ordered W<sub>0.5</sub>Mo<sub>0.5</sub>Si<sub>2</sub> (C2/m, #12), under uniaxial strain of +2% in the [100] direction, other dimensions fixed
functional: PBEsol
average distance from each atom to its closest neighbor: 2.609 Å
shortest W–neighbor distance in the first coordination shell: 2.611 Å
longest W–neighbour distance in the first coordination sphere: 2.668 Å

O6 Si2 Sn1 (C2, #5), -1.5% (001) biaxial strain
functional: optB88-vdW
average volume per atom: 13.4 Å^3/atom

Mo1 S3 Te1 W1 (P3m1, #156), +3% (0001) biaxial strain
functional: HSE06
remark: doubtful: the step to a band edge, which was taken from another method's bands, may not hold here
computed E<sub>g</sub>: 0.00 eV

AlBN2 (Pmmn)
functional: rev-vdW-DF2
average volume per atom: 9.5 Å^3/atom

Cu4 Ga3 In1 O8 (C2/m, #12), -0.8% (001) biaxial strain
functional: LDA
longest Cu–neighbour distance in the first coordination sphere: 1.815 Å
out-of-plane strain ε<sub>⊥</sub> for the (001) orientation: 0.932 %

Mg1 Pt1 (P2<sub>1</sub>3, #198), -0.5% (001) biaxial strain
functional: SevenNet-l3i5 (machine-learned potential)
average volume per atom: 16.5 Å^3/atom

MgGeAs2 (I-42d)
functional: PBEsol
computed E<sub>g</sub>: 0.68 eV

Mo2 N3 Ti1 (P6<sub>3</sub>/mmc, #194)
functional: PBE
minimum optical phonon frequency ω<sub>min</sub> at the Γ point (imaginary modes negative): 97.96 cm-1